Simulation summary

| crystal | symmetry | case | method | remark | result | expt. |
|---|---|---|---|---|---|---|
| TiNbMoAl | P4mm | - | v2-sregTM | - | calculated band gap 0.00 eV | - |
| YPdGa₂ | Cmcm | Y_Pd (q = 0), relative to the pure elements, supercell of 32 atoms | r2SCAN+D3(BJ)+SOC | - | ΔEf 2.92 eV | - |
| WSi₂C₃ | Imm2 | (010) face, t_film = 19.1 Å | SevenNet-0 (machine-learned potential) | - | E_surf 1.65 J/m^2 | - |
| MgLaCoAl₂ | P4/mmm | Al_La (q = 0), 30 atoms/cell | DFT-LDA | - | D(E) averaged from about 0.4 eV below to about 0.4 eV above EF 0.526 states/eV per atom | - |
| half-Heusler HfRhAs | F4̄3m | (110) face, t_film = 8.5 Å | PET-MAD-S 1.6 (machine-learned potential) | - | E_surf 1.89 J/m^2 | - |
| FeCo3Pd3 | Imm2 | (010) surface, 7.1 Å film | GGA-PBEsol | - | mean nearest-neighbour distance 2.467 Å; geometric slab thickness excluding atomic radii 5.712 Å; minimum nearest-neighbour distance 2.342 Å | - |
| Sc₄NS | C2/m | - | GGA-PBEsol | without LO-TO splitting | highest-frequency Γ mode without LO–TO splitting 458 cm-1 | - |
| FrK2As | Fm-3m | - | PET-MAD-S 1.6 (machine-learned potential) | without LO-TO splitting | highest-frequency Γ mode without LO–TO splitting 114 cm-1 | - |
| SnSb₃ | R3̄m | - | HSE | doubtful: it includes the strain energy of another functional's geometry | formation energy per atom 0.01 eV/atom | - |
| CoPtNi₂Si₅ | P3m1 | Zn_Si (site 5 of 5), site fraction 1/20 | r²SCAN | - | a-axis length 3.750 Å; lattice parameter c 9.863 Å; average nearest-neighbor distance at the 4-coordinate dopant site 2.405 Å; relative change in mean atomic volume 0.365 % | - |
| Mo₂Ni₁₁PdZn₂ | I4/mmm | - | PET-OMat-S (machine-learned potential) | - | formation energy per atom -0.11 eV/atom | - |
| ε-dititanium nitride | P4₂/mnm | - | GGA-PBEsol | - | D(E) averaged from about 0.4 eV below to about 0.4 eV above EF 0.505 states/eV per atom | - |
| Hg₆ZnCd₅Se₄Te₈ | Fmm2 | - | SOGGA | doubtful: it includes the strain energy of another functional's geometry | formation energy per atom -0.26 eV/atom | - |
| ScPt6In | P4/mmm | Cd substituting for In, 1 in 4 | r²SCAN | - | substitutional energy 0.83 eV | - |
| vysotskite (PdS) | P42/m | Mo substituting for Pd (site 3 of 3), 1 in 16 | BLYP | doubtful: the moment doesn't fit the electron count, so bands are partly filled on this k-mesh | total magnetization of the cell 3.545 Bohr magnetons; largest single-site spin moment (m_max) 2.458 Bohr magnetons | - |
| TiNi₄Au | F4̄3m | V_Au (q = 0), relative to the pure elements, supercell of 24 atoms | r2SCAN-L | doubtful: it includes the strain energy of another functional's geometry | ΔEf 2.14 eV | - |
| TaWMo₂N₄ | C2 | W_Mo (q = 0) (site 2 of 2), 24 atoms/cell | SOGGA | - | D(E) averaged from about 0.4 eV below to about 0.4 eV above EF 0.502 states/eV per atom | - |
| Bi₂Sb₂SeTe₅ | C2/m | V_Sb (q = 0), 40 atoms/cell | PBEsol+D3(BJ) | - | calculated widest band gap in the vicinity of the Fermi level 0.264 eV; calculated E_LUMO − E_HOMO 0.000 eV | - |
| hexagonal lanthanum(III) oxide | P3̄m1 | Cd_La, site fraction 1/18 | r²SCAN | - | substitutional energy 8.16 eV | - |
| HfZr3N2 | Cmmm | Nb substituting for Hf, 1 in 4 | GAM | - | D(E) averaged from about 0.4 eV below to about 0.4 eV above EF 0.455 states/eV per atom | - |
| CaNi₄B | P6/mmm | Ga_B, site fraction 1/6 | DFT-LDA | - | D(E) averaged from about 0.4 eV below to about 0.4 eV above EF 0.856 states/eV per atom | - |
| SnTe (tin monotelluride) | Pnma | freestanding sheet, layer number N = 1 | HSE | - | CBM depth below vacuum 3.20 eV | SnTe (cubic, Fm-3m): electron affinity = 4.5 eV (298 K) |
| LuSeH | P6̄m2 | - | HSE | - | calculated band gap 2.16 eV | - |
| Co₂CuAl₂ | R3̄m | V_Cu (q = 0), relative to the pure elements, supercell of 35 atoms | r²SCAN | - | ΔEf 1.60 eV | - |